Simulation summary

Q: What does ωB97X-D3(BJ) give for the reactant complex of the gas-phase ligand exchange Hf(C2H5)Cl3 + Zn(C2H5)2 → Hf(C2H5)2Cl2 + Zn(C2H5)Cl (singlet)?
A: The distance between the Hf and Cl atoms whose bond is broken in the reaction is 2.39 Å, the Mayer bond index of the Hf-Cl bond that the reaction cleaves is 0.95, the distance between the Zn and C atoms whose bond is broken in the reaction is 2.03 Å, the Mayer bond index of the Zn-C bond that the reaction cleaves is 0.73, the hafnium–carbon distance for the bond that the reaction forms is 2.59 Å and the MBO(Hf–C) for the bond formed during the reaction is 0.30.

Q: What does ωB97X-D3(BJ) give for the gas-phase formation of HfCl2F2 and HCl from HfCl3F and HF by protonolysis?
A: The d(Hf-Cl) for the reacting bond of reactant 1 is 2.32 Å, the Mayer bond order (MBO) of the reactive Hf–Cl bond in the first reactant is 1.14, the Hirshfeld charge of Hf in the first reactant is 0.76 e, the H–F bond length (reacting bond, second reactant) is 0.93 Å and the BO_Mayer(H–F) of the reacting bond in reactant 2 is 0.97.